Computed values

1. NbWS₄ in Cm, ε_biax = +2.4% in the (100) plane: PBE+D3(BJ) d_max from S to its first coordination shell 2.490 Å, (100) out-of-plane strain -0.773 %
2. Mo₄S₇Se in Cm, +1.5% strain applied along the [010] axis: r2SCAN+D3(BJ) d_max from S to its first coordination shell 2.413 Å, mean lateral strain ε_lat -0.294 %
3. TlTaS₃ in Pnma, +0.75% strain applied along the [100] axis: r2SCAN d_max from S to its first coordination shell 2.763 Å, mean lateral strain ε_lat -0.279 %
4. WMo₂VS₈ in Pmm2: PBE+D3(BJ) d_max from S to its first coordination shell 2.406 Å